DFT results

Compound	Symmetry	Case	Theory	Remark	Result
tetragonal TaRh$_{2}$Al	P4/mmm	-	BEEF-vdW	-	density of states N(E) averaged over approximately E$_{F}$ ± 0.2 eV 0.533 states/eV per atom; mean magnitude of the group velocity on the Fermi surface 5.624 10⁵ m/s; G$_{VRH}$ 106.0 GPa; VRH Young's modulus 272.6 GPa; single-crystal elastic constant C11 371.2 GPa; single-crystal elastic constant C12 113.9 GPa
rhombohedral Ti$_{3}$NbC$_{2}$N$_{2}$	R3m	under uniaxial strain of -3% in the [11$\bar{2}$0] direction	BEEF-vdW	-	density of states N(E) averaged over approximately E$_{F}$ ± 0.2 eV 0.380 states/eV per atom
tetragonal LaZrPd$_{6}$	P4/mmm	-	rSCAN	-	density of states N(E) averaged over approximately E$_{F}$ ± 0.2 eV 0.177 states/eV per atom
rhombohedral Mn$_{4}$GaPb$_{3}$	R3	lattice parameters set to Mn$_{4}$GaGe$_{3}$ values	GGA-PBEsol	-	density of states N(E) averaged over approximately E$_{F}$ ± 0.2 eV 0.745 states/eV per atom; degree of spin polarisation around E$_{F}$ -1.33 %; largest local magnetic moment (spin contribution) 1.656 μ_B
LiCa2RuO6	I4/m	+1.6% uniaxial strain along [110], other dimensions held	r²SCAN	-	density of states N(E) averaged over approximately E$_{F}$ ± 0.2 eV 0.320 states/eV per atom; degree of spin polarisation around E$_{F}$ 98.49 %; largest local magnetic moment (spin contribution) 0.630 μ_B; strain energy 1.387 meV per atom; uniaxial tensile stress (negative in compression) 2.462 GPa
TiCoPtAl	F-43m	+2.4% uniaxial strain along [001], other dimensions held	GGA-PBEsol	-	density of states N(E) averaged over approximately E$_{F}$ ± 0.2 eV 0.761 states/eV per atom; mean magnitude of the group velocity on the Fermi surface 2.258 10⁵ m/s; degree of spin polarisation around E$_{F}$ -6.43 %; largest local magnetic moment (spin contribution) 1.245 μ_B; E$_{MCA}$ (positive: easy axis, negative: easy plane) -0.063 meV per atom; magnetocrystalline anisotropy constant K (K > 0 for an easy axis) -0.720 MJ/m³
La3Cd2Sn4	C2/m	-	optB88-vdW	-	density of states N(E) averaged over approximately E$_{F}$ ± 0.2 eV 0.470 states/eV per atom
tetragonal CaIrAl$_{4}$Si$_{2}$	P4/mmm	[100], [001] shear strain component = +2.4%	optB88-vdW	-	density of states N(E) averaged over approximately E$_{F}$ ± 0.2 eV 0.205 states/eV per atom; strain energy 1.679 meV per atom; shearing stress 1.211 GPa
Cr7Ge	Pm-3	-	MS-PBEl	-	density of states N(E) averaged over approximately E$_{F}$ ± 0.2 eV 0.719 states/eV per atom
tetragonal Re$_{4}$Fe$_{2}$PtPd$_{3}$	P4mm	-	r²SCAN	-	density of states N(E) averaged over approximately E$_{F}$ ± 0.2 eV 0.840 states/eV per atom; degree of spin polarisation around E$_{F}$ 5.68 %; largest local magnetic moment (spin contribution) 2.390 μ_B
Ta3Nb2CN4	P3m1	-	GGA-PBEsol	-	density of states N(E) averaged over approximately E$_{F}$ ± 0.2 eV 0.302 states/eV per atom
cubic Pt$_{7}$Cu	Fm$\bar{3}$m	+3% biaxial strain parallel to (001), zero out-of-plane strain	GGA-PBEsol	-	density of states N(E) averaged over approximately E$_{F}$ ± 0.2 eV 1.333 states/eV per atom; strain energy 41.37 meV per atom; mean in-plane stress (negative in compression) 15.02 GPa
hexagonal CdNi$_{5}$	P$\bar{6}$2m	-	PBEsol+SOC	-	density of states N(E) averaged over approximately E$_{F}$ ± 0.2 eV 1.505 states/eV per atom; largest local magnetic moment (spin contribution) 0.507 μ_B; maximum absolute local orbital moment 0.048 μ_B
rhombohedral PdCo$_{3}$GeSi$_{3}$	R3	at a pressure of 5 GPa	rSCAN	-	density of states N(E) averaged over approximately E$_{F}$ ± 0.2 eV 0.415 states/eV per atom
ScMnAu2	P4/mmm	on the lattice of ScMnPt2	LDA	-	density of states N(E) averaged over approximately E$_{F}$ ± 0.2 eV 0.830 states/eV per atom; mean magnitude of the group velocity on the Fermi surface 3.744 10⁵ m/s; degree of spin polarisation around E$_{F}$ -74.70 %; largest local magnetic moment (spin contribution) 2.580 μ_B
tetragonal TaTiWMo$_{5}$	I4mm	-	GGA-PBEsol	-	density of states N(E) averaged over approximately E$_{F}$ ± 0.2 eV 0.535 states/eV per atom
cubic TaRuCoGa	F$\bar{4}$3m	under biaxial strain of +1% in the (111) plane	HISS	-	density of states N(E) averaged over approximately E$_{F}$ ± 0.2 eV 0.231 states/eV per atom; degree of spin polarisation around E$_{F}$ 99.97 %; largest local magnetic moment (spin contribution) 1.592 μ_B
cubic BaCaSnBiO$_{6}$	F$\bar{4}$3m	at a pressure of 12 GPa	r²SCAN	-	density of states N(E) averaged over approximately E$_{F}$ ± 0.2 eV 0.102 states/eV per atom
orthorhombic TiRhPtCu	Pmmm	at a pressure of 4.5 GPa	GGA-PBEsol	-	density of states N(E) averaged over approximately E$_{F}$ ± 0.2 eV 0.205 states/eV per atom; mean magnitude of the group velocity on the Fermi surface 4.134 10⁵ m/s
cubic Pu$_{4}$BiSb$_{3}$	Pm$\bar{3}$m	-	PBEsol+SOC	-	density of states N(E) averaged over approximately E$_{F}$ ± 0.2 eV 3.704 states/eV per atom; largest local magnetic moment (spin contribution) 4.637 μ_B; maximum absolute local orbital moment 2.944 μ_B
monoclinic Co$_{2}$Ni$_{2}$IrAl$_{5}$	P2/m	-	GGA-PBEsol	-	density of states N(E) averaged over approximately E$_{F}$ ± 0.2 eV 0.499 states/eV per atom; degree of spin polarisation around E$_{F}$ 8.74 %; largest local magnetic moment (spin contribution) 0.290 μ_B
cubic ZnLi$_{7}$	Fm$\bar{3}$m	-	r²SCAN	-	density of states N(E) averaged over approximately E$_{F}$ ± 0.2 eV 0.434 states/eV per atom
trigonal SrLaPt$_{2}$P$_{2}$	P$\bar{3}$m1	under biaxial strain of +2% in the (0001) plane	rev-vdW-DF2	-	density of states N(E) averaged over approximately E$_{F}$ ± 0.2 eV 0.246 states/eV per atom
monoclinic Mo$_{2}$TaNbAs$_{6}$	Cm	-	HSE	-	density of states N(E) averaged over approximately E$_{F}$ ± 0.2 eV 0.330 states/eV per atom
orthorhombic Co$_{4}$Ni	Immm	under biaxial strain of -2% in the (100) plane	vdW-DF-cx	-	density of states N(E) averaged over approximately E$_{F}$ ± 0.2 eV 1.076 states/eV per atom; degree of spin polarisation around E$_{F}$ -68.92 %; largest local magnetic moment (spin contribution) 1.561 μ_B
tetragonal GeNb$_{2}$C$_{2}$Sn	I$\bar{4}$m2	-	HSE	-	density of states N(E) averaged over approximately E$_{F}$ ± 0.2 eV 0.692 states/eV per atom
tetragonal ZnY$_{2}$Pd$_{3}$	P4/mmm	under biaxial strain of -1% in the (001) plane	SG4	doubtful: the k-mesh, or the interpolation on it, may be too coarse	density of states N(E) averaged over approximately E$_{F}$ ± 0.2 eV 0.507 states/eV per atom; strain energy 2.173 meV per atom; mean in-plane stress (negative in compression) -1.026 GPa
tetragonal FeRh$_{2}$Al$_{3}$	P4/mmm	[100], [001] shear strain component = +3.6%	GGA-PBEsol	-	density of states N(E) averaged over approximately E$_{F}$ ± 0.2 eV 0.555 states/eV per atom; strain energy 6.543 meV per atom; shearing stress 4.662 GPa
Mg2ScHg	#139	-	GGA-PBEsol	-	density of states N(E) averaged over approximately E$_{F}$ ± 0.2 eV 0.409 states/eV per atom
MnFe3PtCo	Pmm2	-	HSE	-	density of states N(E) averaged over approximately E$_{F}$ ± 0.2 eV 0.344 states/eV per atom; degree of spin polarisation around E$_{F}$ -43.22 %; largest local magnetic moment (spin contribution) 3.646 μ_B
monoclinic Ta$_{2}$CoAl$_{4}$	Cm	-	PBEsol+SOC	-	density of states N(E) averaged over approximately E$_{F}$ ± 0.2 eV 0.556 states/eV per atom; largest local magnetic moment (spin contribution) 0.483 μ_B; maximum absolute local orbital moment 0.044 μ_B
cubic V$_{2}$WFe	Fm$\bar{3}$m	-	OFR2	-	density of states N(E) averaged over approximately E$_{F}$ ± 0.2 eV 0.489 states/eV per atom